An H atom (of a hydroxyl; nearest O at 0.962 and 2.98 Å; its O has Zn at 2.05 Å (which has 4 O), In at 2.16 Å (5 O)) at interstitial H (charge -1; as a hydroxyl; nearest metals Zn at 2.7 Å, In at 2.8 Å, Ga at 2.8 Å, In at 3.0 Å and Zn at 3.1 Å) in low-density amorphous InGaZnO4 (5.24 g/cm³) was studied in r2SCAN (remark: such values missed their lab check, which had only other elements; a learned potential made the glass; metals trap two of the electrons, and in HSE06 such forms are almost never as stable as charge +1; includes a lasting rearrangement of the glass), where its C_Q (e²qQ/h) of ²H equals 0.317 MHz and its η (EFG) equals 0.04.